Computed values

compound	case	theory	remark	result
InGaZnO₄ (amorphous)	Ga atom (bonded to 4 O at 1.84 to 1.88 Å), defect-free, melt-quenched sample 3	DFT-r2SCAN	such values missed their lab check; a learned potential made the glass	C_Q(⁷¹Ga) -14.8 MHz; electric-field-gradient (EFG) asymmetry η 0.52
Ga₂O₃ (amorphous)	Ga atom (bonded to 5 O at 1.87 to 2.13 Å), defect-free, melt-quenched sample 4	r²SCAN with semicore states	such values missed their lab check; a learned potential made the glass	C_Q(⁷¹Ga) -27.5 MHz
a-In–Ga–Zn–O with cation ratio In:Ga:Zn = 1:3:2	Ga atom (bonded to 4 O; 3.62 Å from the defect) at interstitial H (charge +1; as a hydroxyl; nearest metals Ga at 2.5 Å, Ga at 2.6 Å, In at 2.9 Å, In at 3.3 Å and Zn at 3.5 Å)	DFT-r2SCAN	such values missed their lab check; a learned potential made the glass	C_Q(⁷¹Ga) -14.8 MHz; electric-field-gradient (EFG) asymmetry η 0.50
amorphous In-Ga-Zn oxide (In:Ga:Zn = 1:2:1)	Ga atom (bonded to 4 O; 3.38 Å from the defect) at an O vacancy holding two H (charge 0; as two H on metals; the missing O was bonded to 1 In, 2 Ga and 1 Zn; nearest metals Ga at 1.8 Å, Ga at 2.1 Å, In at 2.1 Å, Zn at 2.6 Å and Zn at 3.6 Å)	LAK on r²SCAN geometries	such values missed their lab check; a learned potential made the glass	C_Q(⁷¹Ga) -8.0 MHz